{"formula": "Mg2ZnTe3", "sg": "Cc", "xc": "HSE06", "mass density [g/cm3]": 4.278, "mean nearest-neighbour (NN) spacing [Å]": 2.711, "a [Å]": 7.785, "b lattice parameter [Å]": 13.51, "c-axis lattice parameter [Å]": 7.768, "conventional-cell β [degrees]": 109.3}
{"formula": "orthorhombic Al2GaP2As", "sg": "#44", "xc": "PBEsol", "isotropic aggregate V_S [km s⁻¹]": 3.644, "Debye temperature from elastic constants [K]": 436.3}
{"formula": "orthorhombic SrBa3SbBr5", "sg": "#44", "xc": "PET-OMat-S+D3(BJ) (machine-learned potential)", "heat of formation [eV per atom]": -2.13}
{"formula": "monoclinic intermetallic AgAuNi10", "sg": "#12", "xc": "PBEsol", "mean atomic volume [A^3/atom]": 11.5}